First-principles data

BaPd4Sb3 [Cmcm], (041) surface / r²SCAN / work function: 4.02 eV
As2BrRb2Zn2 [#139], (0 0 1) surface / r²SCAN / work function: 5.64 eV
AlPtSc [#62], (0 0 1) surface / r²SCAN / work function: 3.59 eV
Ti2NbSe [P4/nmm], (001) surface / r²SCAN / work function: 4.23 eV
Cr2N [P21/c], (110) surface / r²SCAN / work function: 4.38 eV [lab value: Cr2N (P-31m): work function = 3.45 eV (film, ion-plasma coating, glow-discharge cleaned, contact potential difference)]
NiPt2Ta [#139], (2 1 3) surface, NSP calculation / r²SCAN / work function: 4.88 eV
Hf2RhSb3Ti3 [#193], (0001) surface / GGA-PBEsol / work function: 3.67 eV
rock-salt MnN [#225], (1 1 0) surface / r²SCAN / work function: 3.86 eV